DFT results

- 3-atom molybdenum cluster on the (111) surface of platinum, lowest form found, unreacted with the surface: r²SCAN+rVV10 (remark: this method missed its lab check; the program warned about an electronic state) energy gain per atom on clustering of isolated adatoms (positive if clustering is favorable) 0.44 eV, adatom detachment energy (one atom, final state an isolated adatom) 1.04 eV, formation energy per atom with respect to bulk metal 1.04 eV, binding energy per atom relative to free atoms (positive = bound) 4.94 eV
- 2-atom Rh cluster on Ru(0001), with a full layer of H in fcc hollows, lowest form found, including any reaction with the surface: RPBE (remark: the same calculation in r2SCAN+rVV10 missed its lab check; it reacts with the surface, and a lower structure may well be missing) energy gain per atom on clustering of isolated adatoms (positive if clustering is favorable) 0.43 eV, formation energy per atom with respect to bulk metal 1.02 eV, binding energy per atom relative to free atoms (positive = bound) 3.96 eV
- a 6-atom Al cluster on W(110), lowest form found, unreacted with the surface: RPBE (remark: the same calculation in r2SCAN+rVV10 missed its lab check) energy gain per atom on clustering of isolated adatoms (positive if clustering is favorable) 0.33 eV, adatom detachment energy (one atom, final state an isolated adatom) 0.41 eV, formation energy per atom with respect to bulk metal -0.75 eV, binding energy per atom relative to free atoms (positive = bound) 3.91 eV, E_4 + E_2 − EN (adsorbed clusters, N the total number of atoms) 0.43 eV, E_3 + E_3 − EN (adsorbed clusters, N the total number of atoms) 0.57 eV
- Ir cluster (n = 3) deposited on α-cristobalite SiO2(101) with 4.9 Q³ (single) silanols per nm², lowest form found, unreacted with the surface: GGA-PBEsol (remark: the same calculation in r2SCAN+rVV10 missed its lab check; may include a change of the surface itself; rests on an intact structure that is metastable against reacting with the surface) energy gain per atom on clustering of isolated adatoms (positive if clustering is favorable) 1.98 eV, adatom detachment energy (one atom, final state an isolated adatom) 3.38 eV